| compound | system | theory | remark | tensile (+) or compressive (−) surface stress along the cell's 5.04 Å axis [N/m] | surface stress component perpendicular to the 5.04 Å axis (positive in tension) [N/m] | surface shear stress magnitude along the 5.04 Å cell vector [N/m] |
|---|---|---|---|---|---|---|
| a free-standing (100) film of 4 cation layers cut from polar orthorhombic (Pca21) Hf0.5Zr0.5O2 | polar axis c, Hf and Zr in alternate planes, with 2 H2O taken up on each face per 26 Å² cell | r2SCAN+rVV10 | not checked against measurements | -0.09 | -1.40 | 0.40 |
| t-HfO2 (112) slab in vacuum (P42/nmc, 8 cation layers) | pristine surface, indexed using lattice parameters 3.6, 3.6 and 5.2 Å | r2SCAN+rVV10 | not checked against measurements; it may have no barrier to the lower form; only metastable | -3.47 | 4.21 | 0.20 |